Crystal	Space group	Case	Theory	Plasma frequency (r2SCAN, with any SOC correction) [eV]
CuNbTe2	P2_1/m, No. 11	-	the bands' velocities (r²SCAN, with PBEsol's spin-orbit correction)	1.88
Ta3Te2	I4/mmm	-	the bands' velocities (r²SCAN, with PBEsol's spin-orbit correction)	3.90
A15 V3Sb	-	-	the bands' velocities (r²SCAN, with PBEsol's spin-orbit correction)	1.79
Pd7Tl	Fm-3m, No. 225	-	the bands' velocities (r²SCAN, with PBEsol's spin-orbit correction)	3.97
Sc4NiPt2	R-3m	-	the bands' velocities (r²SCAN, with PBEsol's spin-orbit correction)	3.12
Ta4MoC4	I4/m	-	the bands' velocities (r²SCAN, with PBEsol's spin-orbit correction)	3.81
CsCl-type ScIr	-	spin-orbit: if heavy	the bands' velocities (r²SCAN, with PBEsol's spin-orbit correction)	2.85
Ta4GeC2	Cmcm, No. 63	-	the bands' velocities (r²SCAN, with PBEsol's spin-orbit correction)	3.00
Zr5Sn3N	P63/mcm	-	the bands' velocities (r²SCAN, with PBEsol's spin-orbit correction)	2.44
Cu4Au5	I4/mmm, No. 139	-	the bands' velocities (r²SCAN, with PBEsol's spin-orbit correction)	6.58
K3Au7	Cmmm	-	the bands' velocities (r²SCAN, with PBEsol's spin-orbit correction)	3.33
Sc2BiTe	Pbcm, No. 57	-	the bands' velocities (r²SCAN, with PBEsol's spin-orbit correction)	2.95
SrIrP	P213	-	the bands' velocities (r²SCAN, with PBEsol's spin-orbit correction)	2.41
Sn2S3	P-3m1, No. 164	-	the bands' velocities (r²SCAN, with PBEsol's spin-orbit correction)	1.81
Ta5B6	Cmmm, No. 65	-	the bands' velocities (r²SCAN, with PBEsol's spin-orbit correction)	4.99
ThSc4	Cmmm, No. 65	-	the bands' velocities (r²SCAN, with PBEsol's spin-orbit correction)	2.90
TaMoB2	Amm2, No. 38	-	the bands' velocities (r²SCAN, with PBEsol's spin-orbit correction)	5.91
Os2NbGa	Fm-3m, No. 225	-	the bands' velocities (r²SCAN, with PBEsol's spin-orbit correction)	1.72
Sc3PtZn2	P-3m1	-	the bands' velocities (r²SCAN, with PBEsol's spin-orbit correction)	3.85
PbSc3N2	P6_3/mmc, No. 194	-	the bands' velocities (r²SCAN, with PBEsol's spin-orbit correction)	3.49
Sc3ReO	C2/m	-	the bands' velocities (r²SCAN, with PBEsol's spin-orbit correction)	2.43
ScPdSn	P-62c, No. 190	-	the bands' velocities (r²SCAN, with PBEsol's spin-orbit correction)	1.89
Sc3Te2S2	R-3m, No. 166	spin-orbit: if heavy	the bands' velocities (r²SCAN, with PBEsol's spin-orbit correction)	2.48
Rh5Pt4	I4/mmm, No. 139	-	the bands' velocities (r²SCAN, with PBEsol's spin-orbit correction)	5.86
InSnO2	R-3m	-	the bands' velocities (r²SCAN, with PBEsol's spin-orbit correction)	5.70
HfGeSe	P4/nmm, No. 129	-	the bands' velocities (r²SCAN, with PBEsol's spin-orbit correction)	2.22
LuCu4Be	P-6m2	spin-orbit: if heavy	the bands' velocities (r²SCAN, with PBEsol's spin-orbit correction)	6.36
ordered Hf0.8Ti0.2C	I4/m, No. 87	-	the bands' velocities (r²SCAN, with PBEsol's spin-orbit correction)	3.35
BiSc3Te2	R-3m	spin-orbit: if heavy	the bands' velocities (r²SCAN, with PBEsol's spin-orbit correction)	2.87
RhSn2	I4/mcm, No. 140	-	the bands' velocities (r²SCAN, with PBEsol's spin-orbit correction)	4.88
HfNbC2	R-3m, No. 166	-	the bands' velocities (r²SCAN, with PBEsol's spin-orbit correction)	5.83
ordered Hf0.5Zr0.5Ge2	Amm2, No. 38	-	the bands' velocities (r²SCAN, with PBEsol's spin-orbit correction)	3.53